First-principles data

crystal; symmetry; case; method; formation energy [eV per atom]; measured
Mg4SiN4; Cmcm; -; r2SCAN; -0.96; -
LiMnAlF₆; P321; -; r2SCAN+U; -3.44; -
KTaO₂; R3m; -; r2SCAN; -2.27; -
HfTa₇Ge₈As₇Se; P4mm; -; r2SCAN; -0.44; -
antiperovskite Sr₃SbN; Pm3̄m; -; r2SCAN; -1.13; -
CaMo₆S₈; P1̄; -; r2SCAN; -1.03; -
NaGeSi2As3; P63; -; r2SCAN; -0.05; -
orthorhombic HgO; -; -; r2SCAN; -0.40; formation enthalpy = -21.71 kcal/mol (montroydite, red form)
Ba₂Y₂ZrTiN₆; C2; -; HSEsol; -1.57; -
Mn₃Al₃Si₂N₈; P3m1; -; r2SCAN; -1.12; -
Sr₂Th₅V₈O₃₂; P4̄; -; r2SCAN; -3.20; -
SrCaVMoO₆; P2₁; -; r2SCAN+U; -2.78; -
TlScSe₂; P6₃/mmc; -; r2SCAN+rVV10; -1.46; -
Zr(SeO₃)₂; Pa3̄; -; r2SCAN+rVV10; -1.80; Zr(SeO3)2 (phase not stated): formation enthalpy = -1609.5 kJ/mol (298.15 K, HF solution calorimetry)
BeCN2; I-4m2; -; r2SCANh; -0.54; -
InZrNCl; P3̄m1; -; r2SCAN; -1.50; -
CsRbHfO₃; P2₁/m; -; r2SCAN; -2.70; -
MgAuAl; I4mm; no spin; r2SCAN; -0.33; -
NaLaCd₂Te₂S₂; R3̄m; -; r2SCAN+rVV10; -1.28; -
HgGa₂GeP₄; Pmn2₁; -; HSE06; -0.26; -
Sr₂LaBiAlO₄; P4/nmm; -; PBEsol; -2.68; -
Ag₂BeSnTe₄; I4̄; -; HSE06+D3; -0.21; -
Ag2ZnSiO4; P21; -; r2SCAN; -1.59; -
Ag₂ZnSiTe₄; I4̄2m; -; HSE06; -0.27; -
Os2Si; Pnma; -; r2SCAN; -0.10; -
LaHfN₂; R3̄m; -; r2SCAN; -1.79; -
KP3; R3; -; r2SCAN; -0.40; -
ZrO(SeO₃); Pnma; -; r2SCAN; -2.26; -
PmCu₂BS₄; I4̄2m; -; r2SCAN; -1.01; -
NaLiBrCl; R3m; -; r2SCAN; -1.91; -
KNaPtO₂; Pmmn; -; r2SCAN; -1.21; -
Na2ZnSn4Ge; Cc; -; r2SCAN; -0.17; -